Compound & Space group & Case & Theory & Remark & Energy of substitution [eV] \\
\hline
hexagonal tantalum diboride & - & oxygen atom occupying a boron lattice site, site fraction 1/16 & SevenNet-l3i5 (machine-learned potential) & - & 0.67 \\
gamma-cupric molybdate & P$\bar{1}$ & nitrogen atom occupying an oxygen lattice site (site 6 of 12), site fraction 1/24 & DFT (PBEsol) & doubtful & 3.95 \\
Pd2B & Pnnm & Mo substituting for Pd, 1 in 16 & DFT (PBEsol) & - & 1.60 \\
InGa$_5$P$_5$As & Cm & tin atom occupying a phosphorus lattice site (site 5 of 5), site fraction 1/15 & DFT (PBEsol) & - & 1.49 \\
Ca$_3$Zn & Cmcm & zirconium atom occupying a calcium lattice site (6-fold site), site fraction 1/18 & HSE06 hybrid DFT & doubtful & 1.35 \\
WPd$_{12}$ & Im$\bar{3}$ & zinc atom occupying a palladium lattice site, site fraction 1/24 & SOGGA & doubtful: it includes the strain energy of another functional's geometry & -0.99 \\
Ta$_2$MoZn & P4/mmm & gallium atom occupying a zinc lattice site, site fraction 1/8 & SG4 & doubtful: it includes the strain energy of another functional's geometry & -0.61 \\
niobium trisulphide-I & - & vanadium atom occupying a niobium lattice site (site 1 of 2), site fraction 1/8 & r2SCAN meta-GGA & doubtful: it includes the strain energy of another functional's geometry & 0.87 \\